Simulation summary

LDA predicts that wurtzite-type AlN with magnesium substituted on 6.25% and molybdenum on 2.08% of the cation sites (σ = 0, Al₄₄Mg₃MoN₄₈ SQS (one configuration), homogeneous P reversal, wurtzite → h-BN-like → inverted wurtzite) (remark: the same calculation in r2SCAN+rVV10 missed its lab check; real films switch at far lower fields) has a theoretical intrinsic coercivity from the steepest slope of the polarization-reversal path, forward of 21.8 MV/cm and an intrinsic coercive field for backward switching, from the steepest slope of the energy path of 23.0 MV/cm.

r2SCAN+rVV10 predicts that ZrO₂:Be (Pca2₁, 3.12% cation-site substitution, 1.56% of O sites vacant for charge balance) ((111) layer under equibiaxial strain of +2%, one Zr₃₁BeO₆₃ special quasi-random cell, domain-wall-free switching through Pbcm with oxygen displaced across the cation layers) (remark: this method missed its lab check; real films switch at far lower fields) has a theoretical intrinsic coercivity from the steepest slope of the polarization-reversal path, forward of 15.9 MV/cm and an intrinsic coercive field for backward switching, from the steepest slope of the energy path of 16.0 MV/cm.

r2SCAN+rVV10 gives Hf₀.₅Zr₀.₅O₂:(Y,W) in the polar Pca2₁ phase, on 12.5% and 6.25% of cation sites respectively (zero pressure, single Hf₁₃Zr₁₃Y₄W₂O₆₄ SQS realization, uniform (no nucleation or domain walls) switching via Pbcm with through-plane O displacement past the cations) (remark: this method missed its lab check; real films switch at far lower fields) a theoretical intrinsic coercivity from the steepest slope of the polarization-reversal path, forward of 17.6 MV/cm and an intrinsic coercive field for backward switching, from the steepest slope of the energy path of 19.7 MV/cm.

r²SCAN gives Hf₀.₅Zr₀.₅O₂:(La,Ta) in the polar Pca2₁ phase, on 6.25% and 6.25% of cation sites respectively ((001) film with ε_xx = ε_yy = 0% in the film plane, one Hf₁₄Zr₁₄La₂Ta₂O₆₄ SQS supercell, all polar units switched together via the tetragonal phase) (remark: the same calculation in r2SCAN+rVV10 missed its lab check; probably an upper bound; real films switch at far lower fields) a theoretical intrinsic coercivity from the steepest slope of the polarization-reversal path, forward of 9.8 MV/cm and an intrinsic coercive field for backward switching, from the steepest slope of the energy path of 10.0 MV/cm.

r²SCAN predicts that wurtzite-type GaN with zinc substituted on 8.33% and hafnium on 8.33% of the cation sites (Ga₄₀Zn₄Hf₄N₄₈ SQS (one configuration), (0001) film strained biaxially by +2%, homogeneous +P to -P or reverse switching through the layered hexagonal structure) (remark: the same calculation in r2SCAN+rVV10 missed its lab check; real films switch at far lower fields) has a theoretical intrinsic coercivity from the steepest slope of the polarization-reversal path, forward of 30.2 MV/cm and an intrinsic coercive field for backward switching, from the steepest slope of the energy path of 30.2 MV/cm.

r²SCAN gives cation–anion codoped Pca2₁ ZrO₂ (La on 6.25% of cation sites, F on 3.12% of anion sites) (stress-free, one SQS (Zr₃₀La₂O₆₂F₂), homogeneous switching, polar layers become spacers and spacers become polar) (remark: the same calculation in r2SCAN+rVV10 missed its lab check; real films switch at far lower fields) a theoretical intrinsic coercivity from the steepest slope of the polarization-reversal path, forward of 8.4 MV/cm and an intrinsic coercive field for backward switching, from the steepest slope of the energy path of 4.2 MV/cm.

r2SCAN+rVV10 predicts that Hf₀.₅Zr₀.₅O₂:Sr (Pca2₁, 3.12% cation-site substitution, 1.56% of O sites vacant for charge balance) ((111) layer under equibiaxial strain of +3%, one Zr₁₆Hf₁₅SrO₆₃ special quasi-random cell, domain-wall-free switching through Pbcm with oxygen displaced across the cation layers) (remark: this method missed its lab check; real films switch at far lower fields) has a theoretical intrinsic coercivity from the steepest slope of the polarization-reversal path, forward of 17.9 MV/cm and an intrinsic coercive field for backward switching, from the steepest slope of the energy path of 16.0 MV/cm.

r²SCAN predicts that polar orthorhombic (Pca21) Hf0.5Zr0.5O2 with Gd on 12.5% of the cation sites and compensating vacancies on 3.12% of the O sites ((111) film at 0% biaxial strain, one quasi-random Hf14Zr14Gd4O62 cell, uniform polarization reversal with oxygen crossing the cation planes, through Pbcm) (remark: the same calculation in r2SCAN+rVV10 missed its lab check; real films switch at far lower fields) has a theoretical intrinsic coercivity from the steepest slope of the polarization-reversal path, forward of 22.5 MV/cm and an intrinsic coercive field for backward switching, from the steepest slope of the energy path of 29.3 MV/cm.